Computed values

* wurtzite AlN (space group #186), complex of a germanium dopant on an aluminum site and an yttrium dopant on an aluminum site, charge 0, spin 1/2, about C1 symmetry, nucleus: N with 3 Al at 1.87 to 1.91 Å and 1 Ge at 1.96 Å, 1.96 Å from the atom with the most spin: r2SCAN on HSE06 geometries (remark: this charge is never the stable one; in a test radical the isotropic part was over 25% off the all-electron value) ¹⁴N Fermi contact hyperfine constant 58.7 MHz, ¹⁴N dipolar HFCC A_dip (A∥ = A_iso + 2A_dip) 4.73 MHz